Compound  Symmetry  Method  Result
YAu₄In  P4/mmm, No. 123  DFT-r2SCAN  Y 4d electron count per atom (filled states) 2.2; occupied Y 4d band center relative to the Fermi level -3.16 eV; Au 5d electron count per atom (filled states) 9.6; occupied Au 5d band center relative to the Fermi level -4.71 eV; In 5s electron count per atom (filled states) 1.4; occupied In 5s band center relative to the Fermi level -5.50 eV
Pb4HgCl8  C2/m  r2SCAN+rVV10  Pb 6s electron count per atom (filled states) 2.0; centre of gravity of the occupied Pb 6s states with respect to the top of the valence band -6.46 eV; Pb 6p electron count per atom (filled states) 1.3; Hg 5d electron count per atom (filled states) 10; centre of gravity of the occupied Hg 5d states with respect to the top of the valence band -4.37 eV; Cl 3p electron count per atom (filled states) 5.5
Ba₂Ga₅Al₃  Ibam, No. 72  DFT-r2SCAN  Al 3p electron count per atom (filled states) 2.2; occupied Al 3p band center relative to the Fermi level -3.28 eV
TiPt₅Zn₄  P4/mmm, No. 123  DFT-r2SCAN  Ti 3d electron count per atom (filled states) 2.8; occupied Ti 3d band center relative to the Fermi level -2.46 eV; Pt 5d electron count per atom (filled states) 9.2; occupied Pt 5d band center relative to the Fermi level -3.64 eV; Zn 3d electron count per atom (filled states) 10; occupied Zn 3d band center relative to the Fermi level -7.48 eV
Y2MgSe3  I4/mmm  DFT-r2SCAN  Y 4d electron count per atom (filled states) 2.2; Se 4p electron count per atom (filled states) 4.9; occupied Se 4p band center relative to the Fermi level -4.80 eV
Y₂WIr₃  P6₃/mmc, No. 194  DFT-r2SCAN  Y 4d electron count per atom (filled states) 2.2; occupied Y 4d band center relative to the Fermi level -2.78 eV; W 5d electron count per atom (filled states) 4.9; occupied W 5d band center relative to the Fermi level -3.07 eV; Ir 5d electron count per atom (filled states) 7.9; occupied Ir 5d band center relative to the Fermi level -3.28 eV
Mg₂RhGe₂  P4/mbm, No. 127  DFT-r2SCAN  Rh 4d electron count per atom (filled states) 8.5; occupied Rh 4d band center relative to the Fermi level -2.38 eV; Ge 4s electron count per atom (filled states) 1.5; occupied Ge 4s band center relative to the Fermi level -8.94 eV; Ge 4p electron count per atom (filled states) 3.5; occupied Ge 4p band center relative to the Fermi level -3.22 eV
Ca₅CuAg₂  Pbam, No. 55  DFT-r2SCAN  Cu 3d electron count per atom (filled states) 9.9; occupied Cu 3d band center relative to the Fermi level -3.16 eV; Ag 4d electron count per atom (filled states) 9.9; occupied Ag 4d band center relative to the Fermi level -5.02 eV
In₃GaO₆  R3̄, No. 148  DFT-r2SCAN  In 5s electron count per atom (filled states) 0.5; centre of gravity of the occupied In 5s states with respect to the top of the valence band -4.49 eV; In 5p electron count per atom (filled states) 0.7; centre of gravity of the occupied In 5p states with respect to the top of the valence band -2.77 eV; Ga 4s electron count per atom (filled states) 0.5; centre of gravity of the occupied Ga 4s states with respect to the top of the valence band -5.35 eV
Au₈In₂Al  C2/m, No. 12  DFT-r2SCAN  Au 5d electron count per atom (filled states) 9.7; occupied Au 5d band center relative to the Fermi level -4.68 eV; In 5s electron count per atom (filled states) 1.4; occupied In 5s band center relative to the Fermi level -5.73 eV; In 5p electron count per atom (filled states) 2.2; occupied In 5p band center relative to the Fermi level -3.94 eV
V2Mo6Cr  P-3m1  DFT-r2SCAN  V 3d electron count per atom (filled states) 3.9; occupied V 3d band center relative to the Fermi level -1.65 eV; Mo 4d electron count per atom (filled states) 5.2; occupied Mo 4d band center relative to the Fermi level -2.73 eV; Cr 3d electron count per atom (filled states) 5.1; occupied Cr 3d band center relative to the Fermi level -2.04 eV
C₅H₆Cl₂GaN  P1̄, No. 2  r2SCAN+rVV10  N 2p electron count per atom (filled states) 3.5; centre of gravity of the occupied N 2p states with respect to the top of the valence band -4.45 eV; H 1s electron count per atom (filled states) 0.8; centre of gravity of the occupied H 1s states with respect to the top of the valence band -4.31 eV; Ga 4s electron count per atom (filled states) 0.9; centre of gravity of the occupied Ga 4s states with respect to the top of the valence band -5.86 eV
Ba₂Mg₃Ga₂  C2/m, No. 12  DFT-r2SCAN  Ba 5p electron count per atom (filled states) 6.0; occupied Ba 5p band center relative to the Fermi level -14.10 eV; Ga 4s electron count per atom (filled states) 1.7; occupied Ga 4s band center relative to the Fermi level -5.82 eV; Ga 4p electron count per atom (filled states) 3.6; occupied Ga 4p band center relative to the Fermi level -1.41 eV
La₄PdGe₂  I4̄2d, No. 122  DFT-r2SCAN  La 5d electron count per atom (filled states) 2.0; occupied La 5d band center relative to the Fermi level -1.82 eV; La 4f electron count per atom (filled states) 0.2; occupied La 4f band center relative to the Fermi level -1.51 eV; Pd 4d electron count per atom (filled states) 9.2; occupied Pd 4d band center relative to the Fermi level -3.41 eV
La2ZnGe2  C2/m  DFT-r2SCAN  Ge 4s electron count per atom (filled states) 1.4; occupied Ge 4s band center relative to the Fermi level -8.44 eV; Ge 4p electron count per atom (filled states) 3.1; occupied Ge 4p band center relative to the Fermi level -2.21 eV
V₃GeN  Cmcm, No. 63  DFT-r2SCAN  V 3d electron count per atom (filled states) 3.9; occupied V 3d band center relative to the Fermi level -2.38 eV; Ge 4s electron count per atom (filled states) 1.4; occupied Ge 4s band center relative to the Fermi level -9.93 eV; Ge 4p electron count per atom (filled states) 3.1; occupied Ge 4p band center relative to the Fermi level -3.95 eV